{"formula": "Ga4Al2Se5S", "case": "2D sheet", "xc": "PET-MAD-S 1.6+D3(BJ) (machine-learned potential)", "remark": "doubtful: the cell and its end members may not have kept one structure", "mixing enthalpy ΔH_mix with respect to Al6Se5S and Ga6Se5S in the same 2D structure [meV per atom]": -11.66}